formula	space group	functional	magnetization M [μB per atom]
TeS7	P212121	r2SCAN+rVV10	0.00